Calculated properties

Formula  Space group  System  Functional  Remark  Bulk elastic modulus [GPa]
RhIrMnTa  I-4m2, #119  -  r2SCAN meta-GGA  doubtful: it relaxed to a cell whose proportions differ from the given one's by over 8%  235
Ni3Pd2Fe2  C2/m, #12  -  EAM (force field)  -  150
CrZrHf2N4  Pmmm, #47  -  HSE06 hybrid DFT  -  250
Co2CuAl4  R-3m  -  SevenNet-0 (machine-learned potential)  -  133
Co2TiZr  Fm-3m, #225  -  DFT (PBEsol)  -  150
H3Te2  P1, #1  -  rev-vdW-DF2  -  9
MgMn4S3Se2  R3m  on the lattice of MgCd4S3Se2  r2SCAN meta-GGA  -  39
NiPdPtMn  P2/m, #10  -  MACE-MPA-0 (machine-learned potential)  -  172
AlAgNiTi  F-43m, #216  -  HSE06 hybrid DFT  -  137
Ni3Pd2Co2  R3m, #160  -  SevenNet-l3i5 (machine-learned potential)  -  195
RbCs3OCl2  Immm, #71  -  MACE-MPA-0 (machine-learned potential)  -  15
InCr6P  Pm-3, #200  -  DFT (PBEsol)  -  208